Calculated properties

HSE06 run on Ag2AuLa6 (P-3m1) finished: calculated Eg = 0.00 eV
LDA run on F7InKTl (Amm2) finished: calculated Eg = 2.54 eV
HISS run on Ir2Ni (Pnma) finished: calculated Eg = 0.00 eV
HISS+SOC run on (010) BaBr2HgO2Pb surface (Cm), 10.3 Å film finished: calculated Eg = 4.08 eV
HSE06 run on Hf3In4N8Zr (I4mm) finished: calculated Eg = 0.00 eV
HSE06 run on TaNbCoSi2 (Imm2) finished: calculated Eg = 0.00 eV
HSE06 run on (101) Ni4W surface (I4/m), 11.9 Å film finished: calculated Eg = 0.00 eV
HSE12 run on Ga4Ge2Sc3 (P-62m) finished: calculated Eg = 0.00 eV
HSE06 run on (001) BiO4Sc surface (P2/c), 10.6 Å film finished: calculated Eg = 2.19 eV
r2SCAN run on V8Ru (I4/mmm), (110) surface, 6.3 Å film finished: calculated Eg = 0.00 eV
HISS run on (11-20) MgPbSe3Sn surface (P3m1), 8.3 Å film finished: calculated Eg = 2.09 eV
r²SCAN+SOC run on (10-10) L11-ordered AuCu surface, 12.2 Å film finished: calculated Eg = 0.00 eV
HSE06 run on Mg2Ni3As (P63/mmc), (10-10) surface, 8.6 Å film finished: calculated Eg = 0.00 eV
HSEsol+SOC run on Sr2Cu3Al6 (P-62m), (10-10) surface, 20.1 Å film finished: calculated Eg = 0.00 eV
HSE06 run on (111) CeCs2I6 surface (Fm-3m), 6.8 Å film finished: calculated Eg = 2.02 eV
HSE06 run on Ag4Al (I4/m) finished: calculated Eg = 0.00 eV
LDA (VWN) run on ClSbTe (P3m1), isolated sheet, 3 layers finished: calculated Eg = 0.00 eV
PBEsol run on (001) Al2GeLa8 surface (C2/m), 6.7 Å film finished: calculated Eg = 0.00 eV
r2SCAN run on (001) Pd4W surface (I4/m), 7.6 Å film finished: calculated Eg = 0.00 eV
HSE06 run on (110) TaW5 surface (C2/m), 12.0 Å film finished: calculated Eg = 0.00 eV
HSE06 run on Ir5RhAl6 (Cmmm) finished: calculated Eg = 0.00 eV
r2SCAN run on (101) La4NiPd surface (P4/mcc), 4.7 Å film finished: calculated Eg = 0.00 eV
HSE06 run on Sc2AsS (R-3m), (11-20) surface, 9.3 Å film finished: calculated Eg = 0.00 eV
HSE06 run on Hf2ZnC, (10-10) film, about 8 Å thick (on the ordered crystal's own axes), with Sn for the outermost Zn finished: calculated Eg = 0.00 eV